First-principles data

crystal	case	theory	remark	final-state total energy relative to the neutral passivated site plus a hole at the Si0.75Ge0.25 valence-band edge [eV]
Si_3≡Si• centre near the interface of SiO2 on Si0.75Ge0.25(001) strained to Si	0.8 Å into the Si0.75Ge0.25 from interface 2, total charge +1, reaction: Si-F → bare Si + F in a nearby bond	r2SCAN meta-GGA	one path at one site in one model; the products have a lower arrangement; not checked against measurements	1.99